ErTmW2N6 (C2/c, monoclinic)
functional: r²SCAN
DOS effective mass md* of the conduction band: 3.7 m_0
effective density of states for electrons at T = 300 K: 1.8e+20 per cm³
energy separation between the two lowest conduction bands: 0.00 eV
hole mass: 1.1 m_0
effective hole mass for density of states calculations: 1.7 m_0
effective valence band density of states (300 K): 5.7e+19 per cm³

YSi (Pnma)
functional: r²SCAN
DOS(EF): 0.45 per eV per atom

TlMnPuSe3 (Cmcm, orthorhombic)
functional: r2SCAN+rVV10
per-atom electron population of the occupied Tl(6s) states: 1.9
Tl 6s-band center vs. VBM (occupied states): -4.99 eV
per-atom electron population of the occupied Tl(6p) states: 0.9
per-atom electron population of the occupied Mn(3d) states: 5.3
Mn 3d-band center vs. VBM (occupied states): -3.34 eV
per-atom electron population of the occupied Pu(6d) states: 2.1

Cs6Au2ICl3 (C2/m)
functional: r2SCAN+rVV10
per-atom electron population of the occupied Cl(3p) states: 5.8
Cl 3p-band center vs. VBM (occupied states): -1.79 eV

Ba3SrPt2O9 (P-3m1, trigonal)
functional: r²SCAN
distance between the nearest platinum and oxygen atoms: 1.92 Å
distance between the nearest strontium and oxygen atoms: 2.34 Å
distance between the nearest barium and oxygen atoms: 2.91 Å

Pd3Pt2Zn3 (Immm, orthorhombic)
functional: r²SCAN
formation energy: -0.5 eV atom⁻¹

FeZn2 (I4_1/amd, tetragonal)
functional: r²SCAN
formation energy: 0.0 eV atom⁻¹

RbLiMoO4 (Cc)
functional: r²SCAN
G-modulus: 13.8 GPa
Young's modulus: 34.5 GPa
Poisson's ratio: 0.25
ρ: 3.25 g/cm³
bulk modulus of elasticity: 22.9 GPa
universal anisotropy factor AU: 0.33